We ran HSE06 on hexagonal Zn$_3$Pt$_2$Ge$_2$ [P6$_3$/mmc] and found that its near-Fermi-level density of states (DOS, window half-width ≈ 0.4 eV) is 0.237 states/eV per atom. We ran r2SCAN on tetragonal Al$_5$RuTi [P4/mmm] and found that its near-Fermi-level density of states (DOS, window half-width ≈ 0.4 eV) is 0.400 states/eV per atom.